Q: What does rev-vdW-DF2 give for AlHF(ads) → AlH(ads) + F(ads) on Al-terminated NiAl(100)?
A: The breaking Al-F bond distance at the TS is 3.24 angstrom, the magnitude of the TS imaginary frequency with the slab atoms held fixed is 94 cm^-1 and the E_ZPE(TS) − E_ZPE(IS) is -0.03 eV.